Computed values

trigonal cadmium mercury zinc sulfide (CdHgZn2S4) [P3m1, No. 156], -1% (0001) biaxial strain by PET-MAD-S 1.6 (machine-learned potential) -> energy relative to the unstrained structure 1.467 meV per atom, average in-plane normal stress (+ tensile, − compressive) -1.065 GPa
tetragonal Cs2CuAsBr6 [P4/mmm, No. 123], P = 6 GPa by GGA-PBEsol (remark: doubtful) -> N(E) within ~0.2 eV of EF 0.156 states/eV per atom
cubic MoHg6 intermetallic [Fm-3m, No. 225] by PET-OMat-S (machine-learned potential) (remark: without LO-TO splitting) -> highest phonon wavenumber at q = 0 (without LO–TO splitting) 136 cm⁻¹
trigonal tantalum tungsten nitride (TaWN2) [P3m1, No. 156], under uniaxial strain of -2% in the [0001] direction by GGA-PBE -> V/N 13 Å3/atom
Ge2BiSbS5 [Cm], -1.5% uniaxial strain along [001] by GGA-PBEsol -> V/N 23 Å3/atom
rhombohedral Pb2SSe [R3m, No. 160] by GGA-PBE -> V/N 39 Å3/atom
trigonal MnWPAs [P3m1, No. 156] by WC (remark: not the ground state) -> N(E) within ~0.2 eV of EF 0.569 states/eV per atom, ⟨vF⟩ 3.482 10⁵ m/s, spin polarization P close to the Fermi level 1.87 %, largest on-site spin moment 1.857 μ_B
orthorhombic palladium niobium selenide (Pd3Nb2Se8) [Pbam, No. 55], P = 1.5 GPa by SevenNet-0 (machine-learned potential) -> V/N 22 Å3/atom
orthorhombic WGe2SiO8 [Cmm2, No. 35] by revPBE -> N(E) within ~0.4 eV of EF 0.240 states/eV per atom
MgIr2O4 [Fd-3m] by GGA-PBE -> V/N 12 Å3/atom
orthorhombic tungsten molybdenum silicide (W2MoSi6) [C222, No. 21], +2.4% (001) biaxial strain by HSE06 hybrid DFT -> calculated lowest direct bandgap 0.737 eV
tetragonal yttrium aluminum nitride (YAlN2) [P4/mmm, No. 123] by HSE03 -> calculated Eg 1.3 eV